Calculations on the Ir(100)/TiAl3(001) interface with r2SCAN+rVV10 yield a work of separation of 6.95 J/m², a shortest distance across of 2.62 Å and a contact potential of 1.36 eV. Calculations on the KF(100)/Ba2ZrO4(001) interface with r2SCAN+rVV10 yield a work of separation of 0.384 J/m², a shortest distance across of 2.68 Å and an interface dipole of -0.513 eV. With r2SCAN+rVV10, we obtain for Pnma Co2Si(001) on P-6m2 TaN(10-10) a work of separation of 2.12 J/m², a shortest distance across of 1.83 Å and a contact potential of -0.681 eV. With r2SCAN+rVV10, we obtain for the HoTl(110)/SrTa2O6(001) interface (remark: this method failed a lab check: work of separation) a work of separation of 1.53 J/m². Calculations on the MnAs(10-10)/ZnSe(100) interface with r2SCAN+rVV10 (remark: this method failed a lab check: work of separation) yield a work of separation of 1.10 J/m². With r2SCAN+rVV10, we obtain for P63/mmc Tb(0001) on Pm-3m TmIn3(100), fit 3 a work of separation of 2.67 J/m², a shortest distance across of 3.11 Å and a contact potential of -0.962 eV. Calculations on the AlF3(01-12)/Ge2ON2(010) interface with r2SCAN+rVV10 yield a work of separation of 1.46 J/m², a shortest distance across of 1.79 Å and an interface dipole of 2.08 eV. Calculations on the GaSb(110)/Bi2Sn2O7(110) interface with r2SCAN+rVV10 yield a work of separation of 0.374 J/m², a shortest distance across of 1.85 Å and an interface dipole of -0.0521 eV. Calculations on the TiRe(110)/TiN(100) interface, lattice match 2 with r2SCAN+rVV10 yield a work of separation of 3.01 J/m², a shortest distance across of 2.05 Å and a contact potential of 2.01 eV. Calculations on the Ru(0001)/Os(0001) interface, lattice match 4 with r2SCAN+rVV10 yield a work of separation of 5.44 J/m², a shortest distance across of 2.50 Å and a contact potential of -0.369 eV. With r2SCAN+rVV10, we obtain for Fm-3m NaBr(110) on R-3m RbYS2(10-14), fit 2 a work of separation of 0.430 J/m², a shortest distance across of 2.70 Å and an interface dipole of -0.0800 eV. Calculations on the ZnGa2O4(111)/InGaO3(0001) interface with r2SCAN+rVV10 yield a work of separation of 2.54 J/m², a shortest distance across of 1.81 Å and an interface dipole of -0.924 eV. Calculations on the ScS(100)/Ti2O3(01-12) interface with r2SCAN+rVV10 yield a work of separation of 1.82 J/m², a shortest distance across of 2.10 Å and a contact potential of -0.208 eV. Calculations on the TaS2(0001)/Hf3AlN(001) interface, lattice match 3 with r2SCAN+rVV10 yield a work of separation of 2.39 J/m², a shortest distance across of 2.41 Å and a contact potential of 2.40 eV. Calculations on the MgCl2(0001)/cubic HfO2(111) interface, lattice match 2 with r2SCAN+rVV10 yield a work of separation of 0.241 J/m², a shortest distance across of 3.12 Å and an interface dipole of -0.120 eV. Calculations on the Sr(0001)/Ti5Si3(0001) interface with r2SCAN+rVV10 yield a work of separation of 1.99 J/m², a shortest distance across of 3.24 Å and a contact potential of -1.62 eV.